Relaxed structures from a DFT study of the reaction N-Ti(NH2)2(NMe2)* + NH3 → N-Ti(NH2)3* + HNMe2 (co-reactant's ligand exchange; following N-H* + Ti(NMe2)4 → N-Ti(NMe2)3* + HNMe2 and then N-Ti(NMe2)3* + NH3 → N-Ti(NH2)(NMe2)2* + HNMe2 and then N-Ti(NH2)(NMe2)2* + NH3 → N-Ti(NH2)2(NMe2)* + HNMe2; the grafted Ti is bonded to one NH of the surface) on β-Si3N4(0001) with 6.0 NH2 and 6.0 NH per nm²

They can include metastable forms, forms that only their symmetry keeps from distorting, and reference structures, such as a clean host or a free molecule. Many lattices were held, and may come from another functional. Learned potentials proposed many of the starting structures, and made any amorphous part.

A slab (2 C, 54 H, 72 N, 45 Si and 1 Ti atoms), relaxed in r2SCAN+rVV10 with the first 60 atoms held:
174
Lattice="13.1581 0 0 -6.5791 11.3953 0 0 0 25" pbc="T T F"
H 10.907 0.976 6
H 6.859 1.361 6
H 1.971 1.461 6
H 4.328 4.775 6
H 0.28 5.159 6
H 8.55 5.26 6
H -2.251 8.573 6
H 6.859 8.958 6
H 1.971 9.058 6
H 4.546 1.866 6.36
H -0.657 2.727 6.36
H 9.269 3.005 6.359
H -2.033 5.664 6.36
H 5.922 6.525 6.36
H 2.689 6.803 6.359
H 4.546 9.463 6.36
H -0.657 10.323 6.36
H -3.89 10.602 6.359
N 8.772 0 7.197
Si 10.487 0.212 7.197
Si 7.731 1.379 7.197
Si 1.52 2.207 7.197
N -0.203 2.392 7.197
N 4.609 2.426 7.197
N 8.752 2.779 7.197
N 2.193 3.798 7.197
Si 3.908 4.011 7.197
Si 1.152 5.177 7.197
Si 8.099 6.006 7.197
N -1.97 6.225 7.197
N 6.376 6.191 7.197
N 2.173 6.577 7.197
N -4.386 7.597 7.197
Si -2.672 7.809 7.197
Si 7.731 8.975 7.197
Si 1.52 9.804 7.197
N -0.203 9.989 7.197
N 4.609 10.023 7.197
N -4.406 10.375 7.197
N 4.386 0 8.649
N 10.985 1.02 8.649
N 1.97 1.372 8.649
N 6.783 1.406 8.649
Si 5.059 1.591 8.649
Si -1.152 2.42 8.649
Si 9.251 3.586 8.649
N -2.193 3.799 8.649
N 4.406 4.818 8.649
N 0.203 5.205 8.649
N 8.549 5.171 8.649
Si -1.52 5.389 8.649
Si 5.427 6.218 8.649
Si 2.672 7.384 8.649
N 4.386 7.597 8.649
N -2.173 8.617 8.649
N 1.97 8.969 8.649
N 6.782 9.003 8.649
Si 5.059 9.188 8.649
Si -1.152 10.017 8.649
Si -3.908 11.183 8.649
Si 10.494 0.2 10.103
Si 7.739 1.387 10.102
Si 1.504 2.207 10.102
N -0.221 2.392 10.096
N 4.618 2.413 10.094
N 8.76 2.791 10.092
N 2.193 3.798 10.133
Si 3.915 3.997 10.1
Si 1.16 5.19 10.101
Si 8.086 6.009 10.099
N -1.961 6.212 10.095
N 6.361 6.19 10.093
N 2.182 6.591 10.095
N -4.386 7.599 10.131
Si -2.665 7.798 10.101
Si 7.738 8.988 10.102
Si 1.506 9.803 10.105
N -0.218 9.989 10.092
N 4.619 10.009 10.096
N -4.401 10.39 10.094
N 2.195 11.393 10.132
Si 9.244 3.604 11.548
Si -1.165 10.009 11.55
N 4.382 0.001 11.639
N 10.991 0.999 11.56
N 1.946 1.374 11.557
N 6.798 1.418 11.554
Si 5.079 1.584 11.553
Si -1.166 2.406 11.558
N 4.414 4.798 11.554
N 0.217 5.221 11.557
N 8.536 5.18 11.552
Si -1.504 5.386 11.555
Si 5.417 6.205 11.553
Si 2.669 7.404 11.554
N 4.389 7.596 11.648
N -2.168 8.601 11.553
N 1.947 8.972 11.562
N 6.796 9.015 11.558
Si 5.077 9.184 11.557
Si -3.914 11.199 11.555
N 10.963 3.799 11.651
N -0.157 2.438 12.941
N 4.564 2.445 12.933
N 8.734 2.731 12.926
N 6.425 6.22 12.933
N -2.018 6.253 12.936
N 2.197 6.508 12.936
N -0.163 10.032 12.927
N 4.564 10.053 12.935
N -4.405 10.322 12.939
Si 10.47 0.225 13.029
Si 7.715 1.359 13.029
Si 1.539 2.207 13.021
Si 3.904 4.015 13.013
Si 1.151 5.157 13.016
Si 8.119 6.011 13.013
Si -2.679 7.828 13.017
Si 7.723 8.962 13.023
Si 1.528 9.805 13.037
N 8.77 0 13.188
N 2.198 3.795 13.187
N -4.383 7.599 13.186
H 4.161 1.812 13.625
H 9.447 2.787 13.646
H -0.466 3.165 13.59
H -2.427 5.619 13.623
H 2.977 6.423 13.592
H 6.089 6.905 13.612
H -3.649 10.285 13.624
H -0.515 10.697 13.615
H 4.223 9.428 13.663
H 1.761 7.933 14.306
N 6.748 1.301 14.441
N 2.094 1.371 14.428
N 4.361 4.918 14.415
N 0.142 5.099 14.42
N 8.664 5.171 14.429
N -2.226 8.727 14.423
N 6.723 8.879 14.431
N 10.976 1.007 14.477
H 11.856 1.503 14.48
H 5.347 5.119 14.523
H -0.511 5.862 14.545
N 1.944 8.93 14.454
H 1.76 0.425 14.558
H 6.073 2.022 14.644
H 8.272 4.252 14.588
H -1.236 8.898 14.553
H 6.061 9.622 14.61
H 10.294 1.405 15.104
H 7.134 0.845 15.26
H 2.009 1.908 15.282
H 3.956 4.576 15.277
H 0.641 4.904 15.279
H 8.615 5.732 15.271
H -2.658 8.399 15.278
H 7.213 8.618 15.277
H 3.629 7.182 16.004
H 4.365 10.886 15.984
Ti 2.234 9.419 16.278
H 2.482 5.935 16.509
N 3.945 10.189 16.602
H -0.122 10.547 16.584
C 3.033 6.827 16.854
N 0.848 10.613 16.87
N 2.132 7.854 17.33
H 4.61 9.874 17.296
H 3.737 6.506 17.639
H 0.943 11.331 17.577
H 0.725 6.564 18.226
C 1.343 7.446 18.463
H 0.683 8.257 18.774
H 1.982 7.172 19.317

A slab (2 C, 54 H, 72 N, 45 Si and 1 Ti atoms), relaxed in r2SCAN+rVV10 with the first 60 atoms held:
174
Lattice="13.1581 0 0 -6.5791 11.3953 0 0 0 25" pbc="T T F"
H 10.907 0.976 6
H 6.859 1.361 6
H 1.971 1.461 6
H 4.328 4.775 6
H 0.28 5.159 6
H 8.55 5.26 6
H -2.251 8.573 6
H 6.859 8.958 6
H 1.971 9.058 6
H 4.546 1.866 6.36
H -0.657 2.727 6.36
H 9.269 3.005 6.359
H -2.033 5.664 6.36
H 5.922 6.525 6.36
H 2.689 6.803 6.359
H 4.546 9.463 6.36
H -0.657 10.323 6.36
H -3.89 10.602 6.359
N 8.772 0 7.197
Si 10.487 0.212 7.197
Si 7.731 1.379 7.197
Si 1.52 2.207 7.197
N -0.203 2.392 7.197
N 4.609 2.426 7.197
N 8.752 2.779 7.197
N 2.193 3.798 7.197
Si 3.908 4.011 7.197
Si 1.152 5.177 7.197
Si 8.099 6.006 7.197
N -1.97 6.225 7.197
N 6.376 6.191 7.197
N 2.173 6.577 7.197
N -4.386 7.597 7.197
Si -2.672 7.809 7.197
Si 7.731 8.975 7.197
Si 1.52 9.804 7.197
N -0.203 9.989 7.197
N 4.609 10.023 7.197
N -4.406 10.375 7.197
N 4.386 0 8.649
N 10.985 1.02 8.649
N 1.97 1.372 8.649
N 6.783 1.406 8.649
Si 5.059 1.591 8.649
Si -1.152 2.42 8.649
Si 9.251 3.586 8.649
N -2.193 3.799 8.649
N 4.406 4.818 8.649
N 0.203 5.205 8.649
N 8.549 5.171 8.649
Si -1.52 5.389 8.649
Si 5.427 6.218 8.649
Si 2.672 7.384 8.649
N 4.386 7.597 8.649
N -2.173 8.617 8.649
N 1.97 8.969 8.649
N 6.782 9.003 8.649
Si 5.059 9.188 8.649
Si -1.152 10.017 8.649
Si -3.908 11.183 8.649
Si 10.494 0.2 10.104
Si 7.739 1.387 10.102
Si 1.504 2.207 10.102
N -0.221 2.391 10.096
N 4.618 2.413 10.093
N 8.76 2.791 10.092
N 2.193 3.798 10.132
Si 3.915 3.997 10.1
Si 1.16 5.19 10.101
Si 8.086 6.009 10.099
N -1.961 6.211 10.094
N 6.361 6.19 10.093
N 2.182 6.591 10.095
N -4.386 7.599 10.132
Si -2.664 7.798 10.102
Si 7.738 8.988 10.102
Si 1.506 9.803 10.105
N -0.218 9.989 10.091
N 4.62 10.009 10.096
N -4.401 10.39 10.094
N 2.195 11.394 10.132
Si 9.245 3.605 11.547
Si -1.165 10.01 11.549
N 4.383 0.002 11.638
N 10.992 0.998 11.561
N 1.945 1.374 11.558
N 6.798 1.42 11.554
Si 5.079 1.585 11.553
Si -1.165 2.404 11.558
N 10.964 3.797 11.65
N 4.414 4.799 11.554
N 0.217 5.22 11.556
N 8.537 5.18 11.552
Si -1.504 5.385 11.554
Si 5.418 6.206 11.554
Si 2.669 7.404 11.555
N 4.388 7.596 11.648
N -2.167 8.6 11.555
N 1.947 8.972 11.561
N 6.797 9.016 11.559
Si 5.077 9.184 11.557
Si -3.913 11.199 11.555
N -0.157 2.436 12.942
N 4.563 2.447 12.933
N 8.737 2.732 12.925
N -2.019 6.249 12.935
N 6.426 6.221 12.934
N 2.195 6.508 12.936
N -0.163 10.037 12.924
N 4.562 10.051 12.936
N -4.401 10.321 12.939
Si 10.471 0.223 13.031
Si 7.715 1.361 13.027
Si 1.538 2.206 13.021
Si 3.903 4.017 13.013
Si 1.15 5.157 13.015
Si 8.12 6.01 13.014
Si -2.676 7.826 13.019
Si 7.725 8.961 13.024
Si 1.528 9.807 13.034
N 8.769 0.002 13.189
N 2.197 3.795 13.186
N -4.381 7.598 13.188
H 4.16 1.813 13.624
H 9.448 2.788 13.646
H -0.467 3.161 13.592
H -2.431 5.615 13.62
H 2.973 6.426 13.595
H 6.09 6.905 13.613
H -3.647 10.284 13.625
H -0.513 10.705 13.611
H 4.22 9.425 13.663
H 1.758 7.936 14.304
N 6.745 1.308 14.437
N 2.096 1.371 14.427
N 4.358 4.92 14.415
N 0.14 5.093 14.418
N 8.665 5.17 14.429
N -2.209 8.718 14.427
N 6.724 8.883 14.431
N 10.976 0.997 14.484
H 11.86 1.487 14.492
H 5.344 5.123 14.523
H -0.518 5.852 14.543
H -1.216 8.893 14.529
N 1.941 8.934 14.45
H 1.768 0.423 14.556
H 6.073 2.031 14.636
H 8.27 4.251 14.59
H 6.064 9.629 14.603
H 10.294 1.401 15.108
H 7.132 0.856 15.259
H 2.011 1.906 15.282
H 3.954 4.578 15.278
H 0.638 4.895 15.277
H 8.619 5.731 15.271
H -2.606 8.362 15.289
H 7.214 8.629 15.279
H 4.331 10.871 16.015
H 3.616 7.186 16.107
Ti 2.19 9.426 16.28
H 2.413 5.946 16.476
H -0.163 10.577 16.536
N 3.898 10.185 16.638
N 0.801 10.627 16.846
C 2.942 6.821 16.891
N 2.014 7.851 17.306
H 4.552 9.886 17.351
H 0.889 11.337 17.562
H 3.566 6.472 17.73
H 0.473 6.566 17.958
C 1.082 7.414 18.314
H 0.412 8.231 18.582
H 1.603 7.078 19.225

A slab (2 C, 54 H, 72 N, 45 Si and 1 Ti atoms), relaxed in r2SCAN+rVV10 with the first 60 atoms held:
174
Lattice="13.1581 0 0 -6.5791 11.3953 0 0 0 25" pbc="T T F"
H 10.907 0.976 6
H 6.859 1.361 6
H 1.971 1.461 6
H 4.328 4.775 6
H 0.28 5.159 6
H 8.55 5.26 6
H -2.251 8.573 6
H 6.859 8.958 6
H 1.971 9.058 6
H 4.546 1.866 6.36
H -0.657 2.727 6.36
H 9.269 3.005 6.359
H -2.033 5.664 6.36
H 5.922 6.525 6.36
H 2.689 6.803 6.359
H 4.546 9.463 6.36
H -0.657 10.323 6.36
H -3.89 10.602 6.359
N 8.772 0 7.197
Si 10.487 0.212 7.197
Si 7.731 1.379 7.197
Si 1.52 2.207 7.197
N -0.203 2.392 7.197
N 4.609 2.426 7.197
N 8.752 2.779 7.197
N 2.193 3.798 7.197
Si 3.908 4.011 7.197
Si 1.152 5.177 7.197
Si 8.099 6.006 7.197
N -1.97 6.225 7.197
N 6.376 6.191 7.197
N 2.173 6.577 7.197
N -4.386 7.597 7.197
Si -2.672 7.809 7.197
Si 7.731 8.975 7.197
Si 1.52 9.804 7.197
N -0.203 9.989 7.197
N 4.609 10.023 7.197
N -4.406 10.375 7.197
N 4.386 0 8.649
N 10.985 1.02 8.649
N 1.97 1.372 8.649
N 6.783 1.406 8.649
Si 5.059 1.591 8.649
Si -1.152 2.42 8.649
Si 9.251 3.586 8.649
N -2.193 3.799 8.649
N 4.406 4.818 8.649
N 0.203 5.205 8.649
N 8.549 5.171 8.649
Si -1.52 5.389 8.649
Si 5.427 6.218 8.649
Si 2.672 7.384 8.649
N 4.386 7.597 8.649
N -2.173 8.617 8.649
N 1.97 8.969 8.649
N 6.782 9.003 8.649
Si 5.059 9.188 8.649
Si -1.152 10.017 8.649
Si -3.908 11.183 8.649
N 8.773 -0.001 10.132
Si 10.493 0.201 10.103
Si 7.738 1.389 10.103
Si 1.505 2.208 10.102
N -0.22 2.391 10.094
N 4.619 2.414 10.094
N 8.761 2.791 10.095
N 2.193 3.798 10.133
Si 3.915 3.997 10.101
Si 1.159 5.189 10.101
Si 8.086 6.005 10.102
N -1.962 6.211 10.094
N 6.361 6.189 10.094
N 2.181 6.59 10.093
N -4.386 7.596 10.133
Si -2.665 7.797 10.101
Si 7.739 8.987 10.1
Si 1.506 9.804 10.103
N -0.219 9.989 10.091
N 4.619 10.01 10.094
N -4.4 10.39 10.094
Si -1.165 10.009 11.55
N 4.386 0.004 11.64
N 10.993 1 11.561
N 1.948 1.376 11.557
N 6.8 1.419 11.557
Si 5.082 1.589 11.557
Si -1.163 2.408 11.556
Si 9.243 3.597 11.559
N 10.963 3.797 11.648
N 4.411 4.801 11.555
N 0.214 5.219 11.555
N 8.53 5.172 11.557
Si -1.506 5.383 11.555
Si 5.416 6.205 11.554
Si 2.666 7.402 11.553
N 4.386 7.595 11.645
N -2.168 8.601 11.553
N 1.948 8.972 11.557
N 6.795 9.015 11.554
Si 5.074 9.181 11.552
Si -3.91 11.201 11.553
N -0.155 2.433 12.937
N 4.563 2.457 12.935
N 8.75 2.72 12.941
N -2.02 6.248 12.936
N 6.422 6.222 12.935
N 2.185 6.514 12.934
N -0.164 10.027 12.929
N 4.558 10.042 12.933
N -4.397 10.321 12.934
Si 10.476 0.222 13.023
Si 7.72 1.356 13.031
Si 1.539 2.211 13.019
Si 3.899 4.026 13.018
Si 1.145 5.16 13.016
Si 8.116 6.006 13.019
Si -2.681 7.823 13.015
Si 7.731 8.96 13.01
Si 1.527 9.804 13.029
N 2.194 3.8 13.184
N -4.385 7.596 13.182
N 2.195 11.388 13.185
H 4.16 1.823 13.626
H 9.495 2.686 13.638
H -0.485 3.128 13.609
H -2.443 5.616 13.617
H 2.953 6.448 13.604
H 6.076 6.889 13.624
H 4.193 9.41 13.642
H -3.635 10.268 13.613
H -0.503 10.714 13.605
N 10.95 1.101 14.438
N 6.72 1.274 14.423
N 2.1 1.376 14.424
N 4.336 4.938 14.423
N 0.142 5.102 14.422
N 8.673 5.174 14.427
H 1.703 7.956 14.36
N -2.233 8.726 14.419
N 6.734 8.924 14.431
H 1.799 0.419 14.546
H 11.929 1.366 14.456
H -0.532 5.847 14.539
H -1.248 8.94 14.52
N 1.952 8.945 14.456
H 6.124 9.726 14.546
H 6.047 1.999 14.614
H 8.358 4.222 14.561
H 5.32 5.123 14.565
H 10.714 0.613 15.295
H 7.101 0.836 15.254
H 2.02 1.905 15.283
H 3.892 4.625 15.277
H 0.637 4.911 15.284
H 8.612 5.709 15.283
H -2.622 8.37 15.284
H 7.28 8.775 15.273
H 4.853 8.632 15.861
Ti 2.388 9.451 16.241
H 8.83 0.697 16.402
N 4.261 9.197 16.462
H -0.239 9.094 16.663
H -0.304 7.326 16.793
N 1.891 11.23 16.797
H 4.833 9.677 17.147
C 0.087 8.24 17.271
N 1.531 8.214 17.385
H 7.98 0.048 17.658
H 1.706 6.153 17.802
C 2.019 7.132 18.203
H 3.109 7.156 18.239
H -0.392 8.338 18.258
H 1.63 7.198 19.231

A slab (2 C, 54 H, 72 N, 45 Si and 1 Ti atoms), relaxed in r2SCAN+rVV10 with the first 60 atoms held:
174
Lattice="13.1581 0 0 -6.5791 11.3953 0 0 0 25" pbc="T T F"
H 10.907 0.976 6
H 6.859 1.361 6
H 1.971 1.461 6
H 4.328 4.775 6
H 0.28 5.159 6
H 8.55 5.26 6
H -2.251 8.573 6
H 6.859 8.958 6
H 1.971 9.058 6
H 4.546 1.866 6.36
H -0.657 2.727 6.36
H 9.268 3.005 6.359
H -2.033 5.664 6.36
H 5.922 6.525 6.36
H 2.69 6.803 6.359
H 4.546 9.463 6.36
H -0.657 10.323 6.36
H -3.89 10.602 6.359
N 8.772 0 7.197
Si 10.487 0.212 7.197
Si 7.731 1.378 7.197
Si 1.52 2.207 7.197
N -0.203 2.392 7.197
N 4.609 2.426 7.197
N 8.752 2.779 7.197
N 2.193 3.798 7.197
Si 3.908 4.011 7.197
Si 1.152 5.177 7.197
Si 8.099 6.006 7.197
N -1.97 6.225 7.197
N 6.376 6.19 7.197
N 2.173 6.577 7.197
N -4.386 7.597 7.197
Si -2.672 7.809 7.197
Si 7.731 8.975 7.197
Si 1.52 9.804 7.197
N -0.203 9.989 7.197
N 4.609 10.023 7.197
N -4.406 10.375 7.197
N 4.386 0 8.649
N 10.985 1.02 8.649
N 1.97 1.372 8.649
N 6.782 1.406 8.649
Si 5.059 1.591 8.649
Si -1.152 2.42 8.649
Si 9.251 3.586 8.649
N -2.193 3.798 8.649
N 4.406 4.818 8.649
N 0.203 5.205 8.649
N 8.549 5.171 8.649
Si -1.52 5.39 8.649
Si 5.427 6.218 8.649
Si 2.672 7.384 8.649
N 4.386 7.597 8.649
N -2.173 8.617 8.649
N 1.97 8.969 8.649
N 6.782 9.003 8.649
Si 5.059 9.188 8.649
Si -1.152 10.017 8.649
Si -3.908 11.183 8.649
N 8.773 0 10.132
Si 10.493 0.201 10.104
Si 7.738 1.39 10.103
Si 1.505 2.208 10.102
N -0.22 2.391 10.095
N 4.619 2.414 10.095
N 8.761 2.791 10.095
N 2.192 3.798 10.133
Si 3.914 3.998 10.102
Si 1.159 5.189 10.102
Si 8.085 6.005 10.103
N -1.963 6.211 10.094
N 6.361 6.189 10.094
N 2.181 6.59 10.094
N -4.386 7.596 10.133
Si -2.665 7.797 10.101
Si 7.739 8.987 10.1
Si 1.506 9.804 10.104
N -0.219 9.989 10.092
N 4.619 10.011 10.095
N -4.4 10.39 10.094
N 4.386 0.004 11.641
N 10.994 1 11.561
N 1.947 1.376 11.557
N 6.799 1.421 11.556
Si 5.081 1.589 11.557
Si -1.163 2.409 11.556
Si 9.243 3.597 11.56
N 10.963 3.797 11.648
N 4.411 4.801 11.555
N 0.214 5.221 11.556
N 8.529 5.172 11.557
Si -1.506 5.384 11.555
Si 5.416 6.205 11.554
Si 2.666 7.403 11.554
N 4.386 7.595 11.645
N -2.168 8.6 11.554
N 1.948 8.972 11.558
N 6.795 9.015 11.555
Si 5.074 9.18 11.552
Si -1.165 10.009 11.55
Si -3.91 11.201 11.554
N -0.156 2.436 12.937
N 4.56 2.456 12.934
N 8.753 2.718 12.941
N -2.021 6.248 12.936
N 6.422 6.222 12.935
N 2.185 6.517 12.936
N -0.164 10.026 12.929
N 4.557 10.041 12.933
N -4.397 10.32 12.935
Si 10.476 0.222 13.023
Si 7.719 1.356 13.031
Si 1.538 2.212 13.019
Si 3.898 4.026 13.018
Si 1.145 5.162 13.017
Si 8.116 6.006 13.019
Si -2.681 7.823 13.015
Si 7.731 8.959 13.01
Si 1.528 9.804 13.029
N 2.193 3.801 13.185
N -4.385 7.595 13.183
N 2.196 11.389 13.187
H 4.152 1.821 13.622
H 9.499 2.682 13.637
H -0.485 3.132 13.609
H -2.446 5.615 13.616
H 2.953 6.45 13.607
H 6.077 6.891 13.623
H 4.194 9.408 13.643
H -3.635 10.267 13.613
H -0.502 10.713 13.605
N 10.956 1.099 14.437
N 6.716 1.276 14.419
N 2.098 1.375 14.423
H 11.934 1.367 14.445
N 4.339 4.936 14.422
N 0.142 5.104 14.424
N 8.672 5.173 14.427
H 1.701 7.962 14.373
N -2.229 8.725 14.419
N 6.733 8.922 14.431
H 1.795 0.417 14.542
H -0.533 5.849 14.539
H -1.243 8.935 14.515
N 1.953 8.95 14.46
H 6.118 9.72 14.545
H 6.039 2 14.605
H 8.36 4.22 14.559
H 5.324 5.121 14.559
H 10.731 0.606 15.295
H 7.091 0.836 15.251
H 2.019 1.9 15.283
H 3.903 4.618 15.278
H 0.639 4.918 15.285
H 8.606 5.707 15.283
H -2.615 8.368 15.284
H 7.279 8.777 15.273
H 4.853 8.611 15.876
Ti 2.397 9.483 16.235
H 8.858 0.729 16.287
N 4.265 9.196 16.461
H -0.232 9.17 16.63
N 1.942 11.285 16.748
H -0.319 7.409 16.827
H 4.842 9.698 17.126
C 0.073 8.337 17.275
N 1.515 8.3 17.418
H 8.08 0.149 17.622
H 1.652 6.258 17.931
H -0.422 8.48 18.248
C 1.976 7.25 18.29
H 3.066 7.258 18.341
H 1.575 7.369 19.309

A slab (2 C, 54 H, 72 N, 45 Si and 1 Ti atoms), relaxed in r2SCAN+rVV10 with the first 60 atoms held:
174
Lattice="13.1581 0 0 -6.5791 11.3953 0 0 0 27.5" pbc="T T F"
H 10.907 0.976 6
H 6.859 1.361 6
H 1.971 1.461 6
H 4.328 4.775 6
H 0.28 5.159 6
H 8.55 5.26 6
H -2.251 8.573 6
H 6.859 8.958 6
H 1.971 9.058 6
H 4.546 1.866 6.36
H -0.657 2.727 6.36
H 9.269 3.005 6.359
H -2.033 5.664 6.36
H 5.922 6.525 6.36
H 2.689 6.803 6.359
H 4.546 9.463 6.36
H -0.657 10.323 6.36
H -3.89 10.602 6.359
N 8.772 0 7.197
Si 10.487 0.212 7.197
Si 7.731 1.379 7.197
Si 1.52 2.207 7.197
N -0.203 2.392 7.197
N 4.609 2.426 7.197
N 8.752 2.779 7.197
N 2.193 3.798 7.197
Si 3.908 4.011 7.197
Si 1.152 5.177 7.197
Si 8.099 6.006 7.197
N -1.97 6.225 7.197
N 6.376 6.191 7.197
N 2.173 6.577 7.197
N -4.386 7.597 7.197
Si -2.672 7.809 7.197
Si 7.731 8.975 7.197
Si 1.52 9.804 7.197
N -0.203 9.989 7.197
N 4.609 10.023 7.197
N -4.406 10.375 7.197
N 4.386 0 8.649
N 10.985 1.02 8.649
N 1.97 1.372 8.649
N 6.783 1.406 8.649
Si 5.059 1.591 8.649
Si -1.152 2.42 8.649
Si 9.251 3.586 8.649
N -2.193 3.799 8.649
N 4.406 4.818 8.649
N 0.203 5.205 8.649
N 8.549 5.171 8.649
Si -1.52 5.389 8.649
Si 5.427 6.218 8.649
Si 2.672 7.384 8.649
N 4.386 7.597 8.649
N -2.173 8.617 8.649
N 1.97 8.969 8.649
N 6.782 9.003 8.649
Si 5.059 9.188 8.649
Si -1.152 10.017 8.649
Si -3.908 11.183 8.649
Si 10.494 0.2 10.104
Si 7.739 1.387 10.101
Si 1.504 2.207 10.102
N -0.221 2.391 10.096
N 4.617 2.413 10.093
N 8.76 2.791 10.092
N 2.193 3.798 10.133
Si 3.914 3.997 10.1
Si 1.16 5.19 10.101
Si 8.086 6.009 10.099
N -1.961 6.212 10.094
N 6.361 6.19 10.093
N 2.183 6.591 10.094
N -4.385 7.599 10.131
Si -2.665 7.798 10.101
Si 7.738 8.988 10.103
Si 1.506 9.803 10.104
N -0.219 9.989 10.091
N 4.619 10.01 10.096
N -4.4 10.39 10.094
N 2.195 11.394 10.132
Si 9.245 3.605 11.547
Si -1.165 10.009 11.549
N 4.382 0.001 11.64
N 10.991 0.998 11.561
N 1.946 1.374 11.557
N 6.797 1.42 11.553
Si 5.079 1.585 11.553
Si -1.165 2.405 11.558
N 4.414 4.799 11.554
N 0.217 5.22 11.556
N 8.537 5.18 11.551
Si -1.504 5.386 11.555
Si 5.417 6.205 11.553
Si 2.669 7.404 11.555
N 4.388 7.596 11.648
N -2.167 8.6 11.554
N 1.947 8.972 11.56
N 6.797 9.015 11.558
Si 5.076 9.184 11.557
Si -3.913 11.199 11.556
N -2.194 3.798 11.651
N -0.158 2.435 12.942
N 4.564 2.447 12.933
N 8.735 2.733 12.925
N 6.426 6.221 12.933
N -2.018 6.251 12.936
N 2.195 6.508 12.936
N -0.163 10.035 12.925
N 4.564 10.052 12.935
N -4.403 10.321 12.939
Si 10.47 0.223 13.03
Si 7.715 1.361 13.026
Si 1.538 2.206 13.021
Si 3.903 4.016 13.013
Si 1.15 5.156 13.015
Si 8.12 6.011 13.013
Si -2.677 7.827 13.018
Si 7.724 8.961 13.023
Si 1.528 9.807 13.034
N 8.769 0.002 13.185
N 2.197 3.795 13.185
N -4.381 7.598 13.186
H 4.162 1.813 13.624
H 9.446 2.79 13.647
H -0.467 3.161 13.592
H -2.428 5.617 13.621
H 2.974 6.424 13.594
H 6.09 6.906 13.612
H -3.648 10.284 13.625
H -0.513 10.702 13.612
H 4.223 9.426 13.663
H 1.764 7.936 14.3
N 6.747 1.305 14.437
N 2.096 1.372 14.428
N 4.36 4.92 14.414
N 0.141 5.093 14.418
N 8.665 5.171 14.428
N -2.215 8.72 14.427
N 1.944 8.934 14.449
N 6.725 8.88 14.431
N 10.974 0.995 14.484
H 11.857 1.487 14.492
H 5.346 5.123 14.517
H -0.513 5.854 14.549
H -1.223 8.893 14.539
H 1.766 0.424 14.557
H 6.076 2.029 14.641
H 8.271 4.253 14.59
H 6.065 9.625 14.609
H 10.291 1.401 15.106
H 7.131 0.845 15.256
H 2.011 1.907 15.283
H 3.962 4.575 15.278
H 0.638 4.887 15.275
H 8.615 5.733 15.269
H -2.625 8.37 15.285
H 7.217 8.623 15.277
H 4.325 10.867 16.014
H 3.614 7.174 16.093
Ti 2.188 9.417 16.28
H 2.41 5.934 16.459
H -0.169 10.565 16.543
N 3.893 10.184 16.639
N 0.798 10.618 16.845
C 2.94 6.807 16.877
N 2.014 7.836 17.298
H 4.545 9.895 17.358
H 0.892 11.338 17.551
H 3.565 6.454 17.713
H 0.48 6.541 17.941
C 1.082 7.392 18.302
H 0.406 8.204 18.571
H 1.601 7.056 19.213
